First-principles data

Na2H4NiSe2O10 [P-1] (-2% biaxial strain in the (100) plane) was studied in mBJ, where its magnetic moment equals 0.11 Bohr magnetons per atom.

Within GGA-PBEsol, MoSnO4 [Cmmm] (shear strain of +3.6% between the [010] and [100] directions) is found to have a magnetic moment of 0.00 Bohr magnetons per atom.